Calculated properties

hcp-Ru (213̄1) twin boundary (solute: W), 1.07 solute atoms per nm² by RPBE (remark: the same calculation in r2SCAN missed its lab check) => most negative segregation energy among the sites, from the most stable site in bulk Ru (negative = attractive) -0.21 eV